Computed values

At the r2SCAN level, Ti-substituted Pca2₁ HfO2, 6.25% of cation sites (biaxially strained (+1%) (111) film, single Hf30Ti2O64 SQS, coherent polarization reversal by exchange of the polar and nonpolar spacer layers) (remark: not checked against measurements) shows a ΔE_sw (switching barrier) of 36.0 meV per formula unit, an E_reversed − E_initial (dopants fixed in place) of 0.0 meV per formula unit and a P_s along c (ΔP/2) of 47.0 μC/cm2. According to r2SCAN, polar orthorhombic (Pca21) ZrO2 with Y on 6.25% of the cation sites and compensating vacancies on 1.56% of the O sites ((001) film at +2% biaxial strain, one quasi-random Zr30Y2O63 cell, uniform polarization reversal through the tetragonal structure) (remark: not checked against measurements; the tetragonal structure is no minimum here, so the path may pass by others) has a ΔE_sw (switching barrier) of 31.9 meV per formula unit, an E_reversed − E_initial (dopants fixed in place) of 12.3 meV per formula unit and a P_s along c (ΔP/2) of 38.2 μC/cm2. According to HSE06 on r²SCAN+rVV10 geometries, polar orthorhombic (Pca21) ZrO2 with 12.5% Ge on the cation sites, the dopants clustered on neighbouring sites (stress: 0, cell: Zr28Ge4O64, polarization switching: homogeneous, path: via tetragonal) (remark: not checked against measurements) has a ΔE_sw (switching barrier) of 25.6 meV per formula unit. At the PBEsol level, ZrO2 (polar orthorhombic Pca2₁) doped with Sr on 3.12% of the cation sublattice and charge-balanced by vacancies on 1.56% of O sites ((111)-oriented film at -3% biaxial strain, single Zr31SrO63 special quasirandom structure, lowest unconstrained polarization-switching path found for 32 formula units) (remark: not checked against measurements; the path passes a structure below both polar states) shows a ΔE_sw (switching barrier) of 18.0 meV per formula unit. At the r²SCAN+rVV10 level, Mg-Hf co-doped wurtzite GaN with 12.5% Mg and 12.5% Hf on the cation sites (no applied stress, one quasirandom Ga36Mg6Hf6N48 supercell, single-domain homogeneous reversal by way of the h-BN-type structure) (remark: not checked against measurements) shows a ΔE_sw (switching barrier) of 276.5 meV per formula unit, an E_reversed − E_initial (dopants fixed in place) of -2.2 meV per formula unit and a P_s along c (ΔP/2) of 123.2 μC/cm2. According to PBEsol, polar orthorhombic (Pca21) HfO2 with Y on 12.5% of the cation sites and compensating vacancies on 3.12% of the O sites (stress-free, one quasi-random Hf28Y4O62 cell, lowest unconstrained path found for polarization reversal in 32 formula units) (remark: not checked against measurements; its saddle is one of uniform reversal) has a ΔE_sw (switching barrier) of 32.9 meV per formula unit. At the PBEsol level, wurtzite GaN containing 20.8 at.% scandium relative to total cations (no applied stress, one quasirandom Ga38Sc10N48 supercell, single-domain homogeneous reversal by way of the h-BN-type structure) (remark: not checked against measurements) shows a ΔE_sw (switching barrier) of 283.0 meV per formula unit and an E_reversed − E_initial (dopants fixed in place) of 0.6 meV per formula unit. At the HSE06 on r²SCAN+rVV10 geometries level, polar orthorhombic (Pca21) ZrO2 with Gd on 6.25% of the cation sites and compensating vacancies on 1.56% of the O sites ((001) film at +2% biaxial strain, one quasi-random Zr30Gd2O63 cell, uniform polarization reversal with oxygen crossing the cation planes, through Pbcm) (remark: not checked against measurements) shows a ΔE_sw (switching barrier) of 191.7 meV per formula unit. At the r2SCAN level, Mg-Ti co-doped wurtzite GaN with 16.7% Mg and 16.7% Ti on the cation sites (zero stress, one Ga32Mg8Ti8N48 SQS supercell, best unconstrained minimum-energy path found for switching 48 f.u.) (remark: not checked against measurements) shows a ΔE_sw (switching barrier) of 89.7 meV per formula unit. According to r2SCAN, polar orthorhombic (Pca21) ZrO2 with Ga on 3.12% of the cation sites and Ta on 3.12% of the cation sites (fully relaxed, one Zr30GaTaO64 SQS, uniform shift-across (SA) switching path through Pbcm, O passing through the cation planes) (remark: not checked against measurements) has a ΔE_sw (switching barrier) of 140.7 meV per formula unit, an E_reversed − E_initial (dopants fixed in place) of -1.1 meV per formula unit and a P_s along c (ΔP/2) of 71.1 μC/cm2. At the r2SCAN level, Ge-substituted Pca2₁ Hf0.5Zr0.5O2, 6.25% of cation sites (Hf15Zr15Ge2O64 SQS (one configuration), (111) film strained biaxially by +2%, collective polarization reversal, anions crossing the cation planes, Pbcm-mediated) (remark: not checked against measurements) shows a ΔE_sw (switching barrier) of 212.6 meV per formula unit, an E_reversed − E_initial (dopants fixed in place) of 4.9 meV per formula unit and a P_s along c (ΔP/2) of 86.6 μC/cm2. According to r²SCAN+rVV10, polar orthorhombic (Pca21) HfO2 with Ca on 6.25% of the cation sites and Mo on 6.25% of the cation sites (stress-free, one quasi-random Hf28Ca2Mo2O64 cell, uniform polarization reversal with the polar and spacer layers swapping roles) (remark: not checked against measurements; another path to the same state is lower) has a ΔE_sw (switching barrier) of 63.6 meV per formula unit.